TlHgAuS2 (P2/c) by r2SCAN+rVV10 => hole mass along the b-axis 0.48 m_e, hole effective mass at 6° from [101̄] 0.79 m_e, hole effective mass at 17° from [101] 3.5 m_e
triclinic CrGe₂La₆Se₁₄ (P1, No. 1) by r2SCAN+rVV10 => hole effective mass at 7° from [11̄1̄] 4.4 m_e, hole effective mass at 15° from [110] 7.9 m_e, hole effective mass at 16° from [101] 13 m_e
Cu2CoCl4 (I-42m) by r2SCAN+U => ab-plane hole mass 6.8 m_e, c-axis hole effective mass 28 m_e
trigonal Br₆GeSmTl (P312, No. 149) by r2SCAN+rVV10 => ab-plane hole mass 1.3 m_e, c-axis hole effective mass 2.1 m_e